α-cristobalite SiO2(101) surface with 4.9 single silanol groups per nm², band of the bend of OH bonded to Si (mixed with the Si-O stretch of OH bonded to Si; motion of the slab's own bonds; the higher in wavenumber of 2 such; 2 modes per cell) at the reacting site after the step O-SiMe3* + MoO2Cl2 → O-MoO2Cl* + SiMe3Cl (earlier: SiMe3(NMe2) binds at O-H and loses NMe2 as HNMe2), supercell cross-section 1.6 nm² by r2SCAN+rVV10 (remark: not checked against measurements; the product may have lower forms) -> infrared intensity (per cell, field normal to the surface) 13 km/mol
bilayer of H-WSTe (S-W-Te from the bottom) sliding from AbA BcB to AbA CaC stacking, stacking order: bottom → top, anions: uppercase by HSE06-D3(BJ) on r2SCAN+rVV10 geometries (remark: not checked against measurements) -> change in the electrostatic potential step (vacuum above minus below) 98.8 mV, switchable 2D polarization (half the magnitude of the change in the vertical dipole per area) 0.437 pC/m
InP (F-43m), O on P's site at the In core of the perfect 60° dislocation, Burgers vector 1/2⟨110⟩, line along ⟨110⟩, glide plane (111), core structure: glide set, with a 5/7 ring and a single period, one defect per 16.7 Å of line by DFT-r2SCAN (remark: this method missed its lab check in Si; includes the potential of a charged line, which depends on the cell) -> binding energy to the dislocation (positive if they attract, charge +1) 0.75 eV
bare Ir(111) surface, ordered monolayer of the carboxylic acid C11H5F17O2 (R-COOH → RCOO* + ½ H2, R = 1H,1H,2H,2H-perfluorodecyl), grafting density 3.14 molecules/nm², 2 per simulation cell by optB88-vdW on rev-vdW-DF2 geometries (remark: not checked against measurements; a thicker slab probably binds a little more strongly) -> reaction energy per molecule (from the uncoated surface and the gas, negative if favourable) -1.92 eV
solid Cr(C6H7N)(CO)3 (C6H7N has SMILES Nc1ccccc1), molecular crystal, space group P-1, 2 formula units per primitive cell by PBE0-D4//rev-vdW-DF2 (remark: the same calculation in rev-vdW-DF2 missed its lab check on differences between like compounds; melting and decomposition are ignored; this method overstates metal-organics' vapor pressures, on average over tenfold) -> log10 of the vapor pressure in Pa (25 °C) -3.8, log10 of the vapor pressure in Pa (125 °C) 1.2, log10 of the vapor pressure in Pa (175 °C) 2.8, log10 of the vapor pressure in Pa (225 °C) 4.1, sublimation temperature at a vapor pressure of 1 Torr 425 K
F_S in free-standing monolayer 2H-WS2 under 2% biaxial compressive strain by DFT-HSE06 (remark: a lower bound, as the guest's own compounds aren't counted; not checked against measurements) -> formation energy when neutral (W-rich, with F from F2 gas) -1.36 eV, formation energy when neutral (S-rich, with F from F2 gas) -0.01 eV
amorphous oxide with a metal composition of In:Ga:Zn = 1:3:6, H atom (neighbours Zn at 1.62 Å (which has 3 O), Zn at 1.83 Å (4 O); nearest O at 2.60 and 2.64 Å) at interstitial H (charge -1; as H on metal; nearest metals Zn at 1.6 Å, Zn at 1.8 Å, Ga at 2.5 Å, Zn at 3.1 Å and Zn at 3.3 Å) by LAK on r2SCAN geometries (remark: such values missed their lab check, which had only other elements; a learned potential made the glass; usually not the lowest form at this charge) -> quadrupole coupling C_Q of ²H 0.048 MHz, field-gradient asymmetry η 0.76
theta-Al2O3 (C2/m, no. 12), oxygen divacancy (V_O–V_O), charge -1, spin 1/2, on the O site with 3 Al at a mean 1.83 Å and the O site with 3 Al at a mean 1.79 Å, about C1 symmetry, nucleus: Al with 3 O at 1.79 to 1.84 Å, 3.15 Å from the atom with the most spin by PBEsol on HSE06 geometries -> quadrupole coupling eQVzz/h of ²⁷Al 11.3 MHz, net spin on the atom (in its Voronoi cell) 0.115 electrons
Ge (Fd-3m, no. 227), interstitial Co at the (111) extrinsic stacking fault, q = +1 by PBEsol on r2SCAN geometries (remark: not checked against measurements) -> segregation energy (on the lowest site in or beside the fault, negative if bound) -0.040 eV
reaction Ru(acac)2(CO)2* → Ru(acac)2(CO)* + CO* on Al-terminated RuAl(100) precovered with 11.2 H per nm², 1.61 nm² cell, acac: acetylacetonate by rev-vdW-DF2 (remark: this method missed its lab check on clean surfaces' barriers; it binds differently on the clean surface) -> energy of the transition state less that on the clean surface, both relative to the gas -1.94 eV
B diffusion along the coincidence interface of Cu(111) with Ta-terminated WC-type TaN(0001), matched at 4:3 surface cells, rotated by 30°, TaN strained by -0.6% and -0.6% by DFT-PBEsol (remark: the same calculation in r2SCAN missed its lab check; an idealized interface) -> segregation energy from its most stable site in bulk Cu (negative if bound) -1.41 eV
clean InN(0001)-(2×2) with In adatoms, neutral As atom on N's site, periodic surface cell, 1.30 nm² by r2SCAN+rVV10 (remark: includes a rearrangement of the surface) -> Bader charge of the As atom (in the fourth atomic layer) -1.06 e
2×1-reconstructed silicon (100) surface with each dimer capped by one NH2 and one H, every NH2 at the same end along the row, reaction N-H* + AlCl3 → N-AlCl2* + HCl (first ligand exchange), slab area 1.18 nm² per cell by r2SCAN+rVV10 (remark: the saddle may be that of another motion) -> zero-point correction to the activation barrier (from the adsorbed state) -0.12 eV, zero-point correction to the transition-state energy (relative to the separated reactants) -0.04 eV
(100) facet of HfF4, ligand transfer F* + Ti(NMe2)4 → NMe2* + TiF(NMe2)3, which hands NMe2 to a top Hf atom (originally bonded to 6 F), 1.52 nm^2 surface supercell by RPBE//r2SCAN+rVV10 (remark: not checked against measurements) -> energy of the most strongly bound state found (relative to the separated reactants) -0.28 eV, reaction energy (from the most strongly bound state found to the separated products) 0.01 eV
Si-H cleavage, Si(GeH3)3-H cluster for SiGe, HF2⁻ with NH4⁺, aqueous, 3 additional explicit water molecules, 1 M preassociated etchant, associative pathway by ωB97M-V/C-PCM//B3LYP-D4 (remark: this method missed its lab check; no saddle was found, so a constrained structure stands in for it) -> Gibbs energy of the first transition state relative to the separated reactants (Si-F forms and H transfer, 25 °C) 77.3 kJ/mol
rock salt ZnO with Se on 8.33% of the anion sites, fully relaxed Zn48O44Se4 supercell by DFT (LDA) (remark: not checked against measurements) -> lattice constant a 4.366 Å
the reaction Co(iPr-dad)2* → Co(CH3CH(CH3)NCHCNCH(CH3)CH3)(iPr-dad)* + H* on Si-terminated CoSi2(111) precovered with 5.4 Cl per nm², 1.49 nm² cell, iPr-dad: 1,4-diisopropyl-1,4-diazabutadiene by harmonic transition-state theory on RPBE//rev-vdW-DF2 (remark: the barrier may be too high, as the path starts above the reactants' lowest state; any barrier to entering the layer is left out; may be too fast, as any rise to the separated fragments isn't counted) -> log10 of the reaction probability per collision from the gas (300 °C, if the layer doesn't block it) -18.2
monoclinic ZrO2 (P21/c), Ga on Zr's site next to Ge on Zr's site, charge 0, spin 1/2, about C1 symmetry, nucleus: Ge with 6 O at 1.87 to 2.00 Å, part of the defect, 1.88 Å from the atom with the most spin by PBEsol on HSE06 geometries (remark: a lower, rearranged state exists) -> quadrupole coupling eQVzz/h of ⁷³Ge -10.2 MHz, net spin on the atom (in its Voronoi cell) -0.006 electrons
clean AlN(10-10), reaction GeH4(g) → GeH3* + H* (dissociative adsorption; GeH3 goes to the N atom and H to the Al atom) at two bonded surface atoms (bare Al and bare N), 1.23 nm² cell by r2SCAN+rVV10 (remark: not checked against measurements) -> adsorption energy before reaction (negative if bound) -0.56 eV, reaction energy (from the separated reactants to the product) -2.06 eV, reaction energy (from the separated reactants to the product, at the best site found) -2.30 eV
hexagonal BN, defect pair of Al incorporated on the B sublattice and Al incorporated on the B sublattice (Al_B–Al_B), at the measured lattice, charge +1, spin 1/2, about C2 symmetry, nucleus: N with 3 B at 1.43 to 1.47 Å, 2.42 Å from the atom with the most spin, mean of 2 alike by DD-PBE0 on HSE06 geometries -> isotropic ¹⁴N hyperfine coupling a 4.13 MHz, axial ¹⁴N hyperfine coupling b (A∥ = a + 2b) 1.88 MHz, quadrupole coupling eQVzz/h of ¹⁴N 0.58 MHz, net spin on the atom (in its Voronoi cell) 0.028 electrons
elementary step Ru(PF3)5* → Ru(PF3)4* + PF3* on Ru(0001) in the presence of 1.9 preadsorbed PF3 per nm², cell cross-section 1.59 nm^2 by optB88-vdW//rev-vdW-DF2 (remark: the same calculation in rev-vdW-DF2 missed its lab check on clean surfaces' barriers; the saddle is mainly another motion than the bond's breaking; further bonds break past the saddle) -> activation barrier from the adsorbed reactant 0.32 eV
bare anatase TiO2(001), recoil ejection of O from the surface, single recoil event of 10.17 eV, O knocked outward at 0° to the surface normal, starting 0.01 Å below the highest atom, 2 O-Ti bonds to the substrate, 1.28 nm² supercell at 0 K by r2SCAN molecular dynamics -> greatest force pulling the O back 5.14 eV/Å, rise of the O at the greatest force 1.16 Å, angle of its flight from the normal (as the O comes clear) 35 degrees, kinetic energy of its lateral motion (as the O comes clear) 0.35 eV, kinetic energy of the slab (as the O comes clear) 1.58 eV, largest displacement in the slab (as the O comes clear) 0.50 Å
MgO, defect pair of the Mg vacancy and Ti incorporated on the Mg sublattice (V_Mg–Ti_Mg), charge +1, spin 1/2, about Cs symmetry, nucleus: O with 6 Mg at 2.08 to 2.14 Å, 2.94 Å from the atom with the most spin, mean of 2 alike by r2SCAN on HSE06 geometries (remark: HSE06, which gave the structure, may spread the hole too far; in a test radical the isotropic part was over 25% off the all-electron value) -> isotropic ¹⁷O hyperfine coupling a -3.74 MHz, axial ¹⁷O hyperfine coupling b (A∥ = a + 2b) -5.86 MHz
conversion of adsorbed CH2C(O)CHC(CH)O and adsorbed oxygen into adsorbed CH2C(O)CHC(C)O and adsorbed OH on Rh(100) by harmonic transition-state theory on rev-vdW-DF2 (remark: this method missed its lab check on barriers) -> log10 of the forward rate constant in s⁻¹ (200 °C, per site at unit coverages) 2.4, log10 of the forward rate constant in s⁻¹ (300 °C, per site at unit coverages) 4.2, log10 of the forward rate constant in s⁻¹ (400 °C, per site at unit coverages) 5.4, log10 of the backward rate constant in s⁻¹ (300 °C, per site at unit coverages) 2.9